Compound  Functional  Refractive index at long wavelengths  Electronic permittivity  Refractive index at 589 nm  Birefringence at long wavelengths  Birefringence at 589 nm  Onset of direct absorption at 1 per μm [eV]
6H-Ba3NdRu2O9  r2SCAN shifted to the HSE06 gap  2.39  5.72  2.39  0.294  0.649  1.72